Computed values

Sn2PbBa [No. 123] | DFT (r2SCAN) | width of the hyperbolic energy window 0.00 eV | C* 1 | L* value 91 | a* 1 | yellowness (b*) 1 | lowest principal plasma energy 3.90 eV
NiScSi3 [No. 65] | r²SCAN+rVV10 | width of the hyperbolic energy window 0.00 eV | C* 0.00 | L* value 77 | a* 0.00 | yellowness (b*) 0.00 | lowest principal plasma energy 2.59 eV
RhLi2As [No. 216] | DFT (r2SCAN) | width of the hyperbolic energy window 0.00 eV | C* 7 | L* value 77 | a* -6 | yellowness (b*) -1 | lowest principal plasma energy 6.35 eV
Li6Cu8Al15 [P-3m1] | DFT (r2SCAN) | width of the hyperbolic energy window 0.00 eV | C* 4 | L* value 84 | a* 0.00 | yellowness (b*) -4 | lowest principal plasma energy 4.66 eV